Simulation summary

crystal; system; theory; remark; result
non-crystalline InGaZnO4; "O atom (bonded to 2 In and 2 Zn; 2.75 Å from the defect) at an O vacancy holding two H (charge 0; as two H on metals; the missing O was bonded to 3 In and 1 Zn; nearest metals In at 2.1 Å, In at 2.3 Å, Zn at 2.3 Å, In at 2.4 Å and Zn at 2.9 Å)"; LAK on r2SCAN geometries; "such values missed their lab check; a learned potential made the glass; includes a lasting rearrangement of the glass"; oxygen-17 quadrupolar coupling C_Q -3.68 MHz
amorphous SiO2 with 4.1 OH per nm²; "band of the rock of CH3 bonded to C (mixed with the C-C stretch of CH3 bonded to C; rock of CH3 bonded to N; the lower in wavenumber of 2 such; 2 modes per cell) at the reacting site after the step O-H* + O-Hf(NEtMe)3* → (O)2Hf(NEtMe)2* + HNEtMe (earlier: Hf(NEtMe)4 binds at O-H and loses NEtMe as HNEtMe), 1.5 nm² cell"; rev-vdW-DF2; "such values missed their lab check in r2SCAN+rVV10; one small patch, and a learned potential made the glass; the product may have lower forms"; intensity-weighted average harmonic wavenumber 876 cm⁻¹
Ru(0001), with a quarter layer of O in hcp hollows (2×2); reaction Ru(dmbd)(CO)3 → Ru(dmbd)(CO)2* + CO* (Ru(dmbd)(CO)3 = tricarbonyl(2,3-dimethylbutadiene)ruthenium), 1.01 nm² cell; r2SCAN+rVV10; this method missed its lab check on barriers; "transition-state energy relative to the adsorbed state 0.50 eV; transition-state level, with the zero of energy at the separated reactants -3.23 eV"